formula & symmetry & theory & remark & net moment [μB/atom] \\
\hline
Mg3TiNi8Ge4 & Pm-3m & r2SCAN meta-GGA & - & 0.0 \\
Zr₂CoAs₂ & P6₃/mmc, #194 & DFT (PBEsol) & the magnetic order is undecided & 0.1 \\
LaNdZr₂O₇ & Imma, #74 & r2SCAN meta-GGA & 4f moments left out & 0.0 \\
SmReCo & Imma, #74 & r2SCAN meta-GGA & 4f moments left out & 0.0 \\